DFT results

[HSE06] BaGaGe in P6₃/mmc, hexagonal, point defect La(Ba) (site 2 of 2), 1 in 12: density of states N(E) averaged over approximately EF ± 0.4 eV = 0.342 states/eV per atom
[HSE06] Re3SnS4Te4 in R3m, neutral Sn-on-Te antisite (next to 2 Re and 1 Sn), 24-atom cell: density of states N(E) averaged over approximately EF ± 0.4 eV = 0.305 states/eV per atom
[OFR2] Pt₉Sn₂Bi in P4/mmm, tetragonal: density of states N(E) averaged over approximately EF ± 0.4 eV = 0.504 states/eV per atom
[PBEsol] Ag₁₁CuSn₃Sb in Pmm2, orthorhombic, neutral point defect Sb(Ag) (site 5 of 6), 32-atom cell: density of states N(E) averaged over approximately EF ± 0.4 eV = 0.273 states/eV per atom